Computed values

With r²SCAN, we obtain for V7Ni6 intermetallic (space group R-3m, rhombohedral) a V 3d orbital occupancy per atom of 4.0, an occupied V 3d band centre relative to E_F of -1.83 eV, a Ni 3d orbital occupancy per atom of 8.8 and an occupied Ni 3d band centre relative to E_F of -2.72 eV.
Calculations on ZrZnInGa (space group Pmmm) with r²SCAN yield a Zr 4d orbital occupancy per atom of 3.5, an occupied Zr 4d band centre relative to E_F of -2.33 eV, a Zn 3d orbital occupancy per atom of 9.9, an occupied Zn 3d band centre relative to E_F of -7.79 eV, an In 5s orbital occupancy per atom of 1.1 and an occupied In 5s band centre relative to E_F of -6.50 eV.
With r2SCAN+rVV10, we obtain for LaIn3Cl6 (lanthanum indium chloride) (space group P21/c, monoclinic) a La 5d orbital occupancy per atom of 1.5, a La 4f orbital occupancy per atom of 0.2, an occupied La 4f band center relative to the valence band maximum of -2.22 eV, an In 5s orbital occupancy per atom of 1.9, an occupied In 5s band center relative to the valence band maximum of -1.97 eV and an In 5p orbital occupancy per atom of 0.8.
With r2SCAN+rVV10, we obtain for K2TlSnBr6 (potassium thallium tin bromide) (space group P21/c, monoclinic) a K 3p orbital occupancy per atom of 6.0, an occupied K 3p band centre relative to E_F of -13.61 eV, a Tl 6s orbital occupancy per atom of 1.9, an occupied Tl 6s band centre relative to E_F of -4.53 eV, a Tl 6p orbital occupancy per atom of 0.9 and a Sn 5s orbital occupancy per atom of 1.6.